Computed values

| Crystal | Case | Functional | Magnetic moment within the fragment of 1 Al and 1 Cl's atomic spheres (at 14.59 fs) [μB] | Magnetic moment within the fragment of 1 Al and 1 Cl's atomic spheres (at 26.99 fs) [μB] | Magnetic moment within the fragment of 1 Al and 1 Cl's atomic spheres (at 43.02 fs) [μB] | Magnetic moment within the fragment of 1 Al and 1 Cl's atomic spheres (at 63.32 fs) [μB] | Magnetic moment within the fragment of 1 Al and 1 Cl's atomic spheres (at 86.59 fs) [μB] | Magnetic moment within the fragment of 1 Al and 1 Cl's atomic spheres (at 109.96 fs) [μB] |
|---|---|---|---|---|---|---|---|---|
| Cl-modified Al(100) (6.3 Cl nm⁻² added to the bare surface) | recoil ejection of AlCl from the surface, kick along the outward normal to the group fragment of 1 Al and 1 Cl as a whole with ligands that it shared with its neighbours, which has 7 Al-Al and 1 Cl-Al bonds to the surface and whose Al lies 5.03 Å below the highest atom, 1.27 nm² cell at 0 K, one trajectory after a recoil of 4.885 eV | r2SCAN molecular dynamics | 0.00 | 0.00 | 0.00 | 0.00 | 0.00 | 0.00 |